formula; case; method; remark; BE(Cl 2p3/2) relative to E_vac of the surface prior to adsorption (single-line experimental calibration) [eV]
hydroxylated monoclinic HfO2(-111) surface (2.3 terminal OH/nm², 2.3 bridging OH/nm²); Cl atom (bonded to Si) of intact adsorbed SiCl2, θ = 0.76 nm⁻²; PBEsol ΔSCF on r²SCAN+rVV10 geometries; "its lab check passed, but had no case like this; at best metastable, as a reacted form is lower"; 203.76